freestanding ZrO₂ membrane with (1̄11) faces and 6 cation layers, derived from the monoclinic P21/c polymorph, clean surfaces, 2 Ga substituting for Zr and 1 O vacancy per 44 Å² cell, dopants in the subsurface (second) cation layer | r2SCAN+rVV10 (remark: not checked against measurements) | doping energy per Ga atom, β-Ga₂O₃ source and m-ZrO₂ sink 1.028 eV per Ga | vacuum-level offset of the doped film minus that of the undoped film (dopant-side face relative to the opposite face) 0.11 eV